Simulation summary

According to r²SCAN+rVV10, C$_{8}$H$_{6}$N$_{2}$S$_{6}$ (#14) has a splitting of the top two valence bands of 0.08 eV.
According to r²SCAN, glaserite-type Cs$_{3}$NaMo$_{2}$O$_{8}$ has a splitting of the top two valence bands of 0.00 eV.
According to r²SCAN, Hg$_{2}$P$_{3}$Cl (#15) has a splitting of the top two valence bands of 0.19 eV.
According to r²SCAN+rVV10, solid ethanol (C$_{2}$H$_{6}$O) (#7) has a splitting of the top two valence bands of 0.04 eV.
At the r²SCAN+rVV10 level, W2MoTe6 (P-6m2) shows a splitting of the top two valence bands of 0.00 eV.
According to r²SCAN+rVV10, Cs2GeI4 (I4/mmm) has a splitting of the top two valence bands of 1.07 eV.
According to r²SCAN+rVV10, RbK2In3Br6 (C2/m) has a splitting of the top two valence bands of 0.07 eV.
At the r²SCAN level, InWO$_{4}$Cl (#12) shows a splitting of the top two valence bands of 0.03 eV.
According to r²SCAN+rVV10, C$_{18}$H$_{22}$N$_{4}$O$_{8}$ (#2) has a splitting of the top two valence bands of 0.01 eV.
According to r²SCAN+rVV10, RbLi2ScSb2 (No. 164) has a splitting of the top two valence bands of 0.02 eV.
According to r²SCAN+rVV10, CsPmTiSe$_{4}$ (#11) has a splitting of the top two valence bands of 0.01 eV.
At the r²SCAN+rVV10 level, AgScSnSe3 (Pnma) shows a splitting of the top two valence bands of 0.00 eV.